Computed values

Within transition-state theory on r2SCAN+rVV10, the reaction [C4H8O]* + Ru(tmm)(CO)3 → [C4H8O]Ru(tmm)(CO)2* + CO (Ru(tmm)(CO)3 = tricarbonyl(trimethylenemethane)ruthenium) at a full inhibitor layer of butanal (bound by butanal → C4H8O*; 0.9 per nm²) on a-Si3N4 with an areal density of 4.3 per nm² for NH2 and 4.3 per nm² for NH (cell footprint 1.16 nm², gas pressure set to 10 Pa) (remark: not checked against measurements; a spectator ligand has slipped on or left its metal; its edge-sharing tetrahedra may be unusually reactive; one patch of a glass that a learned potential made; the slab has a lower form; with estimated vibrations) is found to have a log10 of the frequency factor for reaction of the adsorbed molecule in s⁻¹ at 250 °C of 13.5 and a lg(k/s⁻¹) for the reaction starting from the adsorbed state, 250 °C of -15.4.